r2SCAN+SOC run on SnCo5Sc12 (Immm) finished: magnetic anisotropy constant K = 0.0079 MJ/m³, magneto-crystalline anisotropy energy E_MCA = 0.0058 meV per magnetic atom
r2SCAN+SOC run on CoBaGe (Cmme) finished: magnetic anisotropy constant K = 0.22 MJ/m³, magneto-crystalline anisotropy energy E_MCA = 0.12 meV per magnetic atom
r2SCAN+SOC run on ZnFe3V2 (P4/mmm) finished: magnetic anisotropy constant K = -0.49 MJ/m³, magneto-crystalline anisotropy energy E_MCA = -0.045 meV per magnetic atom
r2SCAN+SOC run on MnBi6Te10 (R-3m) finished: magnetic anisotropy constant K = 0.0070 MJ/m³, magneto-crystalline anisotropy energy E_MCA = 0.025 meV per magnetic atom
r2SCAN+SOC run on CoFe3 (P4/nmm) finished: magnetic anisotropy constant K = -0.0066 MJ/m³, magneto-crystalline anisotropy energy E_MCA = -0.0005 meV per magnetic atom
r2SCAN+SOC run on RuFeTi4 (Amm2) finished: magnetic anisotropy constant K = 0.0008 MJ/m³, magneto-crystalline anisotropy energy E_MCA = 0.0005 meV per magnetic atom
r2SCAN+SOC run on Y6CoZn5 (Immm) finished: magnetic anisotropy constant K = 0.0039 MJ/m³, magneto-crystalline anisotropy energy E_MCA = 0.0065 meV per magnetic atom
r2SCAN+SOC run on chromous iodide (CrI2) (C2/m) finished: magnetic anisotropy constant K = 1.10 MJ/m³, magneto-crystalline anisotropy energy E_MCA = 0.69 meV per magnetic atom
r2SCAN+SOC run on Pt12RhCo3 (P4/mmm) finished: magnetic anisotropy constant K = -0.17 MJ/m³, magneto-crystalline anisotropy energy E_MCA = -0.084 meV per magnetic atom
r2SCAN+SOC run on CoTaTi4 (Cmmm) finished: magnetic anisotropy constant K = 1.08 MJ/m³, magneto-crystalline anisotropy energy E_MCA = 0.65 meV per magnetic atom
r2SCAN+SOC run on IrCo2Mo (Cmcm) finished: magnetic anisotropy constant K = 4.16 MJ/m³, magneto-crystalline anisotropy energy E_MCA = 0.65 meV per magnetic atom
r2SCAN+SOC run on CuCo3Y2Ge4 (P-4m2) finished: magnetic anisotropy constant K = -0.11 MJ/m³, magneto-crystalline anisotropy energy E_MCA = -0.11 meV per magnetic atom
r2SCAN+SOC run on Co2HfY (P4/mmm) finished: magnetic anisotropy constant K = -0.38 MJ/m³, magneto-crystalline anisotropy energy E_MCA = -0.082 meV per magnetic atom
r2SCAN+SOC run on TaVO4 (P2/c) finished: magnetic anisotropy constant K = 0.083 MJ/m³, magneto-crystalline anisotropy energy E_MCA = 0.034 meV per magnetic atom
r2SCAN+SOC run on Ir3MnY2 (R-3m) finished: magnetic anisotropy constant K = -0.059 MJ/m³, magneto-crystalline anisotropy energy E_MCA = -0.039 meV per magnetic atom
r2SCAN+SOC run on Fe4VTi5 (P4/mmm) finished: magnetic anisotropy constant K = 0.028 MJ/m³, magneto-crystalline anisotropy energy E_MCA = 0.023 meV per magnetic atom